First-principles data

r²SCAN gives an O atom (bonded to 4 Zn; 3.64 Å from the defect) at interstitial H (charge -1; as H on metal; nearest metals Zn at 1.8 Å, In at 1.8 Å, In at 2.6 Å, In at 3.2 Å and Ga at 3.3 Å) in InGaZnO4 in the amorphous state (remark: not checked against measurements; a learned potential made the glass; usually not the lowest form at this charge; includes a lasting rearrangement of the glass; without the cell's charged background, about 0.2 eV higher per unit of positive charge; with the core hole its sign may differ) an initial-state O 1s binding energy relative to the average for oxygen in the defect-free film of -0.06 eV and an O 1s binding energy shift in the initial-state approximation, relative to the same atom without the defect of -0.05 eV.